GFN1-xTB (tight binding) gives Ge18SnC5 (P31m) a highest zone-centre vibration of the computed cell of 577.0 cm⁻¹.